amorphous InGaZnO4 with 6.9 OH per nm², surface Ga atom (bonded to 4 O; 2.5 Å below the surface's top heavy atom; one of 2 alike); HSE06 ΔSCF on r²SCAN+rVV10 geometries (remark: its lab check passed, but had no case like this; one small patch, and a learned potential made the glass; the surface is metastable, as it has a lower form); E$_{B}$(Ga 2p3/2) − E$_{B}$(substrate Ga 2p3/2) 0.54 eV